Calculations on a (110) slab of ZrFeRhGa (space group F-43m) (thickness t = 8.6 Å) with r2SCAN meta-GGA yield a specific surface energy of 1.74 J m⁻².